| compound | symmetry | method | calculated smallest direct gap [eV] | calculated band gap with SOC [eV] | theoretical density [g cm⁻³] | formation energy with respect to competing phases [meV per atom] |
|---|---|---|---|---|---|---|
| CdBe₃Se₄ | R3m | HSE06 | 2.52 | 2.32 | 4.80 | 100 |